Computed values

According to TM, FeTi2Si2 (space group Immm) (remark: doubtful: it includes the strain energy of another functional's geometry) has a formation energy of -0.79 eV per atom.